DFT results

PBE0@PBE gives Ge3Si3N8 (R3) (+0.75% [0001] uniaxial strain) a theoretical smallest direct gap of 5.106 eV.
GGA-PBEsol predicts that NiAs-type MnSb (P63/mmc) has a density of states within about 0.2 eV of the Fermi level of 0.625 states/eV per atom, a mean Fermi velocity of 4.040 10⁵ m/s, a spin polarisation near the Fermi level of -8.86 % and a largest spin moment on one atom of 3.117 μB. As measured, it has an ordered moment of 3.3 μB (powder, for Mn, 293 K, form factor extrapolated to H = 0, neutron diffraction).
GGA-PBEsol predicts that Cd2SeTe (R3m) has a shear modulus (Hill average) of 14.54 GPa, a Young's modulus (Hill average) of 39.45 GPa and an energy relative to the P-4m2 structure of 3.80 meV/atom.
GGA-PBE predicts that Pb6S3SeTe2 (P2/m) (+3% biaxial strain in the (001) plane) has a lattice constant a of 7.874 Å, a lattice constant b of 4.544 Å, a lattice constant c of 10.47 Å, a density of 7.419 g/cm³, a mean distance to the nearest neighbour of 3.091 Å and a shortest distance from S to its first shell of neighbours of 3.015 Å.
GGA-PBEsol gives SrRuS3 (Imma) a theoretical band gap of 0.00 eV.
r2SCAN meta-GGA predicts that W3MoGe3Si5 (P4mm) (biaxial ε_∥ = +2.4%, (001) plane) has a density of states within about 0.4 eV of the Fermi level of 0.118 states/eV per atom.
GGA-PBE predicts that Pb2MgSe2Te (P-3m1) (+2.4% uniaxial deformation along [0001], cell otherwise fixed) has a hole mass (harmonic mean over directions) of 0.235 m_e, an energy relative to the unstrained cell of 3.565 meV/atom and a uniaxial stress, positive in tension of 1.760 GPa.
GGA-PBE gives TiTa (Cmmm) a density of 10.75 g/cm³, a mean distance to the nearest neighbour of 2.841 Å, a lattice constant a of 3.277 Å, a lattice constant b of 4.643 Å, a lattice constant c of 4.646 Å and a shortest distance from Ti to another atom of 2.841 Å.
PET-OMat-S (machine-learned potential) gives KScGa8 (C2/m) a shear modulus (Hill average) of 19.35 GPa, a Young's modulus (Hill average) of 51.01 GPa, a Poisson's ratio (Hill average) of 0.318, a longitudinal speed of sound in a polycrystal of 3.748 km/s, a transverse speed of sound in a polycrystal of 1.936 km/s and an elastic Debye temperature of 235.2 K.
r2SCAN+D3(BJ) predicts that Sn2S3Se (P3m1) (at 2 GPa) has a theoretical band gap of 0.98 eV.
PW91 predicts that Co (Fm-3m) (remark: doubtful) has a density of states within about 0.4 eV of the Fermi level of 2.258 states/eV per atom.
GGA-PBE predicts that Na4B2O5 (C2/c) has a static dielectric constant of 7.1.